Calculated properties

1. trigonal SnSi₄C₅ [P3m1, no. 156], boron atom occupying a carbon lattice site (site 3 of 5), 1 in 20: PET-OMAD-S (machine-learned potential) substitutional energy 1.71 eV
2. tetragonal AlIn₂As₃(1 0 0) surface [I-4m2, no. 119], 6.3 Å film: DFT-PBE (remark: doubtful: it includes the strain energy of another functional's geometry) surface energy γ 0.56 J/m²
3. monoclinic ZnCd₂S₃(1 0 0) surface [C2, no. 5], 12.0 Å film: r2SCAN+D4 theoretical direct gap Eg,dir 2.151 eV
4. L12 Pt₃V(1 1 1) surface, 6.8 Å film: DFT-PBE surface energy γ 1.76 J/m²
5. monoclinic GeCSi₃ [Cm, no. 8]: DFT-PBE average DOS within approximately ±0.4 eV of the Fermi level 0.067 states/eV per atom
6. Hf2ZrCN2 [P-3m1], neutral Zr-on-Hf antisite, 24-atom cell, from the pure elements: DFT-r2SCAN defect formation enthalpy ΔHf 0.15 eV
7. Bi4Te3Se3 [R-3m]: DFT (LDA) (remark: doubtful: the gap is so narrow that the bands may be crossed or inverted) theoretical electronic band gap 0.13 eV
8. monoclinic Al₄As₃Sb [Cm, no. 8], neutral hydrogen interstitial, under +1.2% of biaxial strain in the (10-10) plane (on the ordered crystal's own axes), 32-atom cell: DFT-PBEsol maximum host-atom displacement 0.325 Å
9. trigonal NiPtCo [P3m1, no. 156], copper atom occupying a nickel lattice site, 25% Cu: DFT-PBE average DOS within approximately ±0.4 eV of the Fermi level 1.099 states/eV per atom, spin polarisation of the electronic states near the Fermi level -67.25 %, net spin magnetisation per cell 10.19 Bohr magnetons, largest single-site spin moment (m_max) 1.835 Bohr magnetons
10. monoclinic SnGeSi₂O₈ [C2, no. 5]: DFT-PBE average electron effective mass 0.63 m₀
11. Hf2TiN3 [I4/mmm], (001) surface, 20.2 Å film: DFT-PBEsol (remark: doubtful: it includes the strain energy of another functional's geometry) surface energy γ 1.57 J/m²
12. rhombohedral Zn₂Cd₂MgTe₅(11-20) surface [R3m, no. 160], 4.5 Å film: DFT (LDA) theoretical electronic band gap 2.46 eV
13. HgSO₄, gold atom occupying a mercury lattice site in a sheet, 1 in 4: HSE06@PBE E_vac − E_VBM 8.08 eV
14. zinc-blende AlSb(1 1 0) surface, 8.8 Å film: DFT-PBE electron affinity χ 4.08 eV; vs measured: electron affinity 3.65 eV (single crystal, (110) face, photoelectric threshold minus gap)
15. trigonal Sn₃SSe₅ [P3m1, no. 156]: PBE+D3(BJ) cell length a 3.806 Å, c 18.09 Å
16. trigonal In₂NP(11-20) surface [P3m1, no. 156], 3.9 Å film: DFT-PBE electron affinity χ 3.82 eV
17. monoclinic Nb₂Se₃(0 1 0) surface [P2₁/m, no. 11], 3.4 Å film: DFT-PBE work function 4.64 eV
18. rhombohedral Ag₄Te₃ [R-3m, no. 166]: DFT-PBEsol cell length a 4.188 Å, c 32.43 Å, theoretical density 8.235 g cm⁻³, mean nearest-neighbour (NN) spacing 2.846 Å, shortest nearest-neighbor distance 2.799 Å
19. L11 CuNi(10-10) surface [R-3m, no. 166], 3.6 Å film: DFT-PBE surface energy γ 1.90 J/m²
20. Ga4GeS8 [C2/m], (110) surface, 3.5 Å film: HSEsol (remark: doubtful: the cells may differ in a second way, such as a distortion that only some of them made, so their differences needn't come from the stated change) theoretical electronic band gap 2.25 eV
21. cubic SnOS(0 0 1) surface [P2₁3, no. 198], 5.7 Å film: DFT-PBE theoretical electronic band gap 0.58 eV
22. Mg2GeSiN4 [Pc]: HSE06@PBE theoretical electronic band gap 4.58 eV
23. orthorhombic ScGe(1 1 0) surface [Cmcm, no. 63], 11.1 Å film: DFT-PBE work function 2.49 eV
24. orthorhombic Cd₃SeTe₂(0 1 0) surface [Imm2, no. 44], 20.2 Å film: HSE06@PBE electron affinity χ 4.20 eV